crystal  symmetry  method  result
CuLa₃Ru₂  P4/mmm, no. 123  r2SCAN  mean Bader charge on lanthanum atoms 1.20 e; mean Bader charge on ruthenium atoms -1.35 e; mean Bader charge on copper atoms -0.89 e
zinc selenite (ZnSeO₃)  C2/m, no. 12  r2SCAN+rVV10  mean Bader charge on zinc atoms 1.43 e; mean Bader charge on selenium atoms 2.06 e; mean Bader charge on oxygen atoms -1.16 e
TlThCl5  Immm  r2SCAN+rVV10  mean Bader charge on thallium atoms 0.81 e; mean Bader charge on thorium atoms 2.62 e; mean Bader charge on chlorine atoms -0.69 e
Ag₃CuMg₄  P4/mmm, no. 123  r2SCAN  mean Bader charge on magnesium atoms 1.55 e; mean Bader charge on copper atoms -1.62 e; mean Bader charge on silver atoms -1.53 e
Hf3Ni  Cmcm  r2SCAN  mean Bader charge on hafnium atoms 0.63 e; mean Bader charge on nickel atoms -1.90 e
MgO₆PbPu  P-31c, no. 163  r2SCAN  mean Bader charge on lead atoms 1.87 e; mean Bader charge on magnesium atoms 1.77 e; mean Bader charge on plutonium atoms 2.72 e; mean Bader charge on oxygen atoms -1.06 e
titanium tritelluride (TiTe₃)  Cmcm, no. 63  r2SCAN+rVV10  mean Bader charge on titanium atoms 1.46 e; mean Bader charge on tellurium atoms -0.49 e
Cd₂Eu  Imma, no. 74  r2SCAN  mean Bader charge on europium atoms 1.24 e; mean Bader charge on cadmium atoms -0.62 e
BaO₆Ti₄  Pmm2, no. 25  r2SCAN+U  mean Bader charge on barium atoms 1.59 e; mean Bader charge on titanium atoms 1.62 e; mean Bader charge on oxygen atoms -1.35 e
CsLiO₈Os₂  C2/m, no. 12  r2SCAN  mean Bader charge on cesium atoms 0.93 e; mean Bader charge on lithium atoms 0.92 e; mean Bader charge on osmium atoms 2.59 e; mean Bader charge on oxygen atoms -0.88 e
Al₄CuRh₅  P4/mmm, no. 123  r2SCAN  mean Bader charge on rhodium atoms -1.71 e; mean Bader charge on copper atoms 0.17 e; mean Bader charge on aluminum atoms 2.10 e
Pd₈SbSn₂  C2/m, no. 12  r2SCAN  mean Bader charge on palladium atoms -0.28 e; mean Bader charge on tin atoms 0.82 e; mean Bader charge on antimony atoms 0.60 e